Computed values

formula; symmetry; functional; remark; result
Ag2NiI4 (silver nickel iodide); Fmm2; HSE06 hybrid DFT; -; "theoretical least direct gap 2.04 eV; theoretical band gap with spin-orbit coupling 1.78 eV"
BaSnAs2 (barium tin arsenide); I4/mcm; r2SCAN+rVV10; -; "permittivity at 633 nm (ε1) 20; permittivity at 633 nm (ε2) 7.5"
Y-Cu-Ag compound Y3Cu2Ag4; C2/m; r2SCAN meta-GGA; -; "shear modulus 15.5 GPa; Young's modulus 43.4 GPa; Poisson ratio 0.40; density 7.36 g/cm³; hydrostatic bulk modulus 66.1 GPa; universal anisotropy index 1.9"
CaLaAu2Sb2; P63/mmc; r2SCAN+rVV10; -; states at Fermi level with spin-orbit coupling 0.34 per eV per atom
NiC4O4·4H2O; C2/c; r2SCAN+U+rVV10; -; bulk modulus 34 GPa
SrMgPtZn2; Imm2; r2SCAN meta-GGA; -; "nearest neighbours (Pt–Zn) 2.53 Å; nearest neighbours (Mg–Pt) 2.63 Å; nearest neighbours (Sr–Pt) 3.26 Å"
CsBaAcCl6 (cesium barium actinium chloride); P-31c; r2SCAN+rVV10; -; "quadrupole coupling size (Ba) 30.2 MHz; highest NQR line (Ba) 15.1 MHz; field gradient Vzz (Ac) 10.9 ×10²¹ V/m²; field gradient's asymmetry (Ac) 0.00; field gradient Vzz (Cl) -1.77 ×10²¹ V/m²; field gradient's asymmetry (Cl) 0.94"
Y4GeTe2S; P2/m; r2SCAN+rVV10; metallic, and in good metals electrons carry most of the heat; "bulk over shear modulus 1.56; longitudinal sound speed 4.89 km/s; transverse sound speed 2.87 km/s; mean sound speed 3.18 km/s; Debye temperature 320 K; minimum lattice thermal conductivity 0.67 W/(m K)"
KBe4SbO7; P6_3mc; r2SCAN meta-GGA; -; distance to the next valence band 0.02 eV
C8H5BrN4; P2_1/c; r2SCAN+rVV10; -; "electrons per atom (filled shells, C 2p) 2.6; band centre from the valence band top (filled shells, C 2p) -5.52 eV; electrons per atom (filled shells, H 1s) 0.7; band centre from the valence band top (filled shells, H 1s) -6.18 eV; electrons per atom (filled shells, N 2p) 3.6; band centre from the valence band top (filled shells, N 2p) -3.75 eV"
Rh3IrSn4; Pm; r2SCAN meta-GGA; -; "permittivity at 633 nm (ε1) -3.4; permittivity at 633 nm (ε2) 18"
NaNpVCl6 (sodium neptunium vanadium chloride); P-31c; r2SCAN+U; -; "other spins edge below the valence band top 2.32 eV; other spins edge above the conduction band bottom 0.73 eV"